DFT results

1. La2Ir3Al9 (Cmcm): r²SCAN lowest energy change on exchanging the positions of two dissimilar atoms 1.77 eV
2. half-Heusler NbCoSb (F-43m): r²SCAN lowest energy change on exchanging the positions of two dissimilar atoms 0.21 eV
3. LaPt (Cmcm), elements: metals: r²SCAN (remark: another defect is cheaper) lowest energy change on exchanging the positions of two dissimilar atoms 5.96 eV